DFT results

amorphous InGaZnO4 with a low mass density of 5.53 g cm⁻³, O atom (bonded to 2 In and 1 Zn; 3.05 Å from the defect) at an O vacancy holding two H (charge +2; as one H on metal and a hydroxyl; the missing O was bonded to 3 In and 1 Ga; nearest metals Ga at 1.9 Å, In at 2.3 Å, In at 2.4 Å, In at 2.6 Å and In at 3.5 Å) by r2SCAN (remark: not checked against measurements; a learned potential made the glass; includes a lasting rearrangement of the glass; without the cell's charged background, about 0.2 eV higher per unit of positive charge; with the core hole its sign may differ) → ΔEB(O 1s, initial state) with respect to the pristine-film O average -0.16 eV, O 1s BE shift (initial state only, same atom, defective minus pristine) 0.10 eV